Task: estimate the RPBE//r²SCAN+rVV10 result for the etch step *Zn + *OH + HF(g) → *Zn-F + H2O(g) (HF turning OH into H2O, with its F going to Zn; once the site has reacted with 1 HF) on bare amorphous InGaZnO4 surface (lateral cell area of 1.16 nm²) (remark: not checked against measurements; one patch of a glass that a learned potential made; other bonds change too).
Answer: reaction energy (from the separated reactants to the separated products) 0.25 eV, reaction energy (from the separated reactants to the adsorbed products, before desorption) -0.53 eV and desorption energy of the gaseous product 0.77 eV

Task: estimate the ωB97M(2)//PBE0-D3(BJ) result for the gas-phase reaction Zr(NMe2)4(OMe2) → Zr(NMe2)4 + Me2O (remark: not checked against measurements).
Answer: bond dissociation enthalpy at 298 K 45.1 kJ/mol

Task: estimate the r²SCAN+rVV10 result for (La, Al) co-substituted perovskite SrTiO3 (1 La on Sr sites and 1 Al on Ti sites per 4 formula units) ((001) film, biaxial strain ε = 0%, minimum-energy configuration among those sampled, P1) (remark: not checked against measurements; for one orientation of the dopants).
Answer: share of O in the valence band edge 0.97 and share of Ti in the conduction band edge 0.96

Q: What does rev-vdW-DF2 give for the O adatom on the Si-terminated CoSi2(111) surface (weakest-bound of 2 O_ads per cell (4.0 nm⁻²), lowest-energy site, the rest coadsorbed)?
A: The height of O above the clean surface's top atoms is 1.10 Å, the distance from O to the nearest Si is 1.75 Å, the distance from O to the nearest Co is 2.12 Å, the distance from O to the nearest other O of the layer is 2.84 Å and the Bader charge of O is -1.47 e.